Computed values

When trigonal AlYI (P3̄m1, trigonal) is calculated with HSE06+D3(BJ), the density of states N(E) averaged over approximately E_F ± 0.2 eV is 0.258 states/eV per atom.
When AuF3 (C2/m) is calculated with HSE06+D3(BJ), the theoretical bandgap energy is 3.4 eV.
We ran N12-SX on SnGeO3 (Cmcm) (remark: doubtful) and found that its theoretical bandgap energy is 1.0 eV.
When rhombohedral Al₄PtIr₃ (R3̄m, rhombohedral) is calculated with rev-vdW-DF2, the density of states N(E) averaged over approximately E_F ± 0.2 eV is 0.723 states/eV per atom.
When hexagonal TiSe₂ (P6₃mc, hexagonal) (4 GPa) is calculated with r2SCAN+rVV10, the density of states N(E) averaged over approximately E_F ± 0.2 eV is 0.295 states/eV per atom.
We ran MACE-MPA-0 (machine-learned potential) on rhombohedral GaMo (R3̄m, rhombohedral) and found that its total-energy difference E − E_I41/amd is -49.46 meV atom⁻¹.
We ran DFT (PBEsol) on tetragonal Ga₂CdGeAs₄ (I4̄2m, tetragonal) and found that its minimum optical phonon frequency ω_min at the Γ point (imaginary modes negative) is 55.29 cm⁻¹.
We ran PET-OMat-S+D3(BJ) (machine-learned potential) on Ba4Au2AsP (P2/m) and found that its G_Hill is 15.70 GPa, its Young's modulus E in the Hill approximation is 39.94 GPa, its Poisson's ratio ν_H in the Hill approximation is 0.272, its aggregate compressional wave velocity V_P is 2.906 km/s, its S-wave velocity of the polycrystalline material is 1.626 km/s and its θ_D from elastic constants is 162.2 K.